First-principles data

interstitial H near the interface of Al2O3 on GaN(0001), 3.7 Å into the amorphous Al2O3 from interface 1, the Ga face, (0001), of GaN against Al2O3, bonded to 1 O at charge +1, bonded to 2 Al at charge -1 by TASK (remark: one site in one model; shallow levels aren't counted; its depth differs with its charge) -> energetically favoured charge state with EF at the top of the GaN valence band 1 e, thermodynamically stable charge state at EF = E_CBM in GaN -1 e
N vacancy near the interface of Si3N4 on the polar faces of GaN, 3.7 Å into the amorphous Si3N4 from interface 1, the Ga face, (0001), of GaN against Si3N4, at a site bonded to 3 Si by DFT-HSE06 (remark: one site in one model; shallow levels aren't counted; the defect moves or rebonds away from this site; includes a wider rearrangement of the stack) -> energetically favoured charge state with EF at the top of the GaN valence band 1 e, thermodynamically stable charge state at EF = E_CBM in GaN -1 e
an N vacancy near the interface of pseudomorphic Al0.5Ga0.5N on GaN(0001), 6.2 Å into the GaN from interface 2, the N face, (000-1), of GaN against Al0.5Ga0.5N, at a site bonded to 4 Ga by DFT-HSE06 (remark: one site in one model; shallow levels aren't counted) -> energetically favoured charge state with EF at the top of the GaN valence band 3 e, thermodynamically stable charge state at EF = E_CBM in GaN -1 e
O vacancy near the interface of SiO2 on the polar faces of GaN, 2.5 Å into the amorphous SiO2 from interface 1, the Ga face, (0001), of GaN against SiO2, at a site bonded to 2 Si by DFT-HSE06 (remark: one site in one model; shallow levels aren't counted; a lower state of another sort isn't counted; the defect moves or rebonds away from this site; a charge may be bound only by the small cell) -> energetically favoured charge state with EF at the top of the GaN valence band 2 e, thermodynamically stable charge state at EF = E_CBM in GaN 0.00 e
Ga dangling bond (backed by three N) with Si in place of the Ga near the interface of Al2SiO5 on GaN(0001), 0.8 Å into the GaN from interface 1, the Ga face, (0001), of GaN against Al2SiO5 by DFT-HSE06 (remark: one site in one model; shallow levels aren't counted) -> energetically favoured charge state with EF at the top of the GaN valence band 2 e, thermodynamically stable charge state at EF = E_CBM in GaN 0.00 e
interstitial H near the pseudomorphic Al0.25Ga0.75N/GaN(0001) interface, 2.7 Å into the GaN from interface 1, the Ga face, (0001), of GaN against Al0.25Ga0.75N, bonded to 1 Ga + 1 N at charge +1, bonded to 3 Ga at charge -1 by HISS (remark: one site in one model; shallow levels aren't counted) -> energetically favoured charge state with EF at the top of the GaN valence band 1 e, thermodynamically stable charge state at EF = E_CBM in GaN -1 e
Ga dangling bond back-bonded to three N atoms near the HfO2/GaN(0001) interface, 0.7 Å into the GaN from interface 1, the Ga face, (0001), of GaN against HfO2 by TASK (remark: one site in one model; shallow levels aren't counted) -> energetically favoured charge state with EF at the top of the GaN valence band 1 e, thermodynamically stable charge state at EF = E_CBM in GaN -1 e